Simulation summary

the gas-phase silylation WOCl4 + Si2Cl6 → WO(SiCl3)Cl3 + SiCl4
functional: ωB97X-D3(BJ)
W-Si distance (new bond in the first product): 2.57 Å
W-Si Mayer bond order (new bond in the first product): 0.83
Hirshfeld charge on the W in the first product: 0.58 e
Si-Cl distance (new bond in the second product): 2.02 Å
Si-Cl Mayer bond order (new bond in the second product): 1.25
Hirshfeld charge on the Si in the second product: 0.34 e